monoclinic HgTl2PbBr4 [C2/m, No. 12]; r2SCAN+SOC; formation energy from the elements: -0.89 eV per atom
tetragonal ScTiZr6Cu4 [I4mm, No. 107]; PET-MAD-S 1.6 (machine-learned potential); formation energy from the elements: -0.12 eV per atom
rhombohedral Sn3Si4C3 [R3m, No. 160]; r2SCAN+SOC; formation energy from the elements: 0.60 eV per atom
monoclinic Al2B4As5P [Cm, No. 8]; HSE06; formation energy from the elements: -0.09 eV per atom
rhombohedral Ti2Ge5C7 [R3m, No. 160]; PET-OMat-S+D3(BJ) (machine-learned potential); formation energy from the elements: 0.26 eV per atom
cubic inverse perovskite Sr3GeO; r2SCAN+D3(BJ); formation energy from the elements: -1.62 eV per atom
orthorhombic Ru3CN2 [Amm2, No. 38]; optB88-vdW (remark: doubtful: it includes the strain energy of another functional's geometry); formation energy from the elements: 0.60 eV per atom
tetragonal Ti3Rh2Pd [P4/mmm, No. 123]; SevenNet-0 (machine-learned potential); formation energy from the elements: -0.73 eV per atom
Y2Sc2CSn2 [I4/mmm]; HSE06 (remark: doubtful: it includes the strain energy of another functional's geometry); formation energy from the elements: -0.99 eV per atom
tetragonal BaCdAgGe2 [I-4m2, No. 119]; r2SCAN+D3(BJ); formation energy from the elements: -0.42 eV per atom
tetragonal Zr2ZnGa [P4/mmm, No. 123]; optPBE-vdW; formation energy from the elements: -0.39 eV per atom
monoclinic Pb2HgSnSe4 [P2/m, No. 10]; HSE06; formation energy from the elements: -0.41 eV per atom